| Compound | Space group | Case | Functional | Remark | Result |
|---|---|---|---|---|---|
| anatase (TiO2) | - | silver-on-titanium substitution (Ag_Ti), 1 in 10 | GW (G₀W₀@HSE06) | - | calculated HOMO-LUMO gap 1.953 eV |
| Ca3Bi2Sb | P-31m, trigonal | neutral antimony self-interstitial (Sb_i), 36-atom cell | GGA-PBEsol | - | calculated HOMO-LUMO gap 0.000 eV |
| MgNbRuAl | F-43m, cubic | neutral magnesium antisite on the ruthenium site (Mg_Ru), 32-atom cell | r²SCAN | - | calculated HOMO-LUMO gap 0.000 eV |
| ZrSSe | P3m1, trigonal | - | LDA | - | calculated HOMO-LUMO gap 0.184 eV |
| PtN2O2 | R-3m, rhombohedral | gold-on-platinum substitution (Au_Pt), 1 in 7 | DD-RSH-CAM | - | calculated HOMO-LUMO gap 2.208 eV; total spin moment per cell 1 μB; maximum atom-resolved spin moment 0.272 μB |
| KNaPdSe2 | Cmc21, orthorhombic | silver-on-palladium substitution (Ag_Pd), 1 in 6 | PBE0 | - | calculated HOMO-LUMO gap 1.469 eV; total spin moment per cell 1 μB; maximum atom-resolved spin moment 0.187 μB |
| beta-Al2TiO5 | Cmcm, orthorhombic | ruthenium-on-aluminum substitution (Ru_Al), 1 in 12 | BEEF-vdW | - | calculated HOMO-LUMO gap 0.478 eV |
| Ca2PbI6 | P-31m, trigonal | neutral iodine monovacancy (V_I), 27-atom cell | DD-r2SCANH | - | calculated HOMO-LUMO gap 2.325 eV; total spin moment per cell 1 μB; maximum atom-resolved spin moment 0.253 μB |
| ordered Sn0.1Ge0.2Si0.7 | P1, triclinic | neutral germanium monovacancy (V_Ge) (site 2 of 2), 30-atom cell | HSE | - | calculated HOMO-LUMO gap 0.000 eV |
| monazite-type LaAsO4 | P21/c, monoclinic | neutral arsenic monovacancy (V_As), 24-atom cell | r2SCAN+D3(BJ)-ATM | - | calculated HOMO-LUMO gap 1.682 eV |
| Hg3Se2Te | Pmm2, orthorhombic | indium-on-mercury substitution (In_Hg) (site 4 of 4), 1 in 12 | AM05 | - | calculated HOMO-LUMO gap 0.000 eV |
| Sb3Te2S | P-3m1 | - | HSE06+D3(BJ) | - | calculated HOMO-LUMO gap 0.041 eV |
| Li2GeZrSe4 | P2/m, monoclinic | antimony-on-selenium substitution (Sb_Se) (next to 1 Ge, 3 Li and 2 Zr), 1 in 16 | HSE | - | calculated HOMO-LUMO gap 0.000 eV |
| GaAl3N2P2 | Cm, monoclinic | - | WC | - | calculated HOMO-LUMO gap 0.000 eV |
| CdHg3STe3 | Pmm2, orthorhombic | gallium-on-cadmium substitution (Ga_Cd), 1 in 4 | HSE | - | calculated HOMO-LUMO gap 0.000 eV |
| Cs2CO3 | P21/c, monoclinic | nitrogen-on-oxygen substitution (N_O) (site 1 of 3), 1 in 12 | HSE | - | calculated HOMO-LUMO gap 3.556 eV; total spin moment per cell 1 μB; maximum atom-resolved spin moment 0.392 μB |
| V2OF4 | P-1, triclinic | titanium-on-vanadium substitution (Ti_V), 1 in 8 | r²SCAN | - | calculated HOMO-LUMO gap 0.374 eV |
| YGe2NbO8 | I-4m2, tetragonal | iron-on-germanium substitution (Fe_Ge) (site 1 of 2), 1 in 6 | r²SCAN | - | calculated HOMO-LUMO gap 0.000 eV |
| In3Ga5TeSe7 | P3m1, trigonal | - | HSE06+D3(BJ) | - | calculated HOMO-LUMO gap 0.474 eV |
| MoGe5N8 | Pmma | close pair | HSE | doubtful: the moment doesn't fit the electron count, so bands are partly filled on this k-mesh | calculated HOMO-LUMO gap 0.000 eV; total spin moment per cell 1 μB; maximum atom-resolved spin moment 0.449 μB |
| ordered Si0.5Ge0.5 | R3, rhombohedral | neutral germanium monovacancy (V_Ge) (next to 4 Si), 32-atom cell | r2SCAN+SOC | - | calculated HOMO-LUMO gap 0.000 eV |
| wolframite-type MgMoO4 | - | iridium-on-magnesium substitution (Ir_Mg), 1 in 4 | DSH | - | calculated HOMO-LUMO gap 1.237 eV; total spin moment per cell 1 μB; maximum atom-resolved spin moment 0.497 μB |
| C40 MoSi2 | - | rhodium-on-silicon substitution (Rh_Si), 1 in 18 | HSE | - | calculated HOMO-LUMO gap 0.000 eV |
| Sc2GeSe4 | R3m, rhombohedral | neutral germanium antisite on the selenium site (Ge_Se) (site 2 of 4), 28-atom cell | optB88-vdW | - | calculated HOMO-LUMO gap 0.000 eV |